Calculated properties

Within PBEsol on r2SCAN+rVV10 geometries, Sr-deficient perovskite SrZrO₃ with 1 Sr-site vacancy and 2 Sr-site Bi per 8 f.u. (lowest-energy configuration found, zero stress, space group Pm, pseudocubic axes with a ≤ b ≤ c) (remark: not checked against measurements) is found to have an a-axis Born effective charge averaged over the Zr atoms of 5.92 e, a ⟨Z*bb⟩ of Zr of 5.83 e, a mean zirconium Born dynamical charge along c of 5.73 e, an a-axis Born effective charge averaged over the O atoms of -2.92 e, a ⟨Z*bb⟩ of O of -2.76 e and a mean oxygen Born dynamical charge along c of -2.81 e.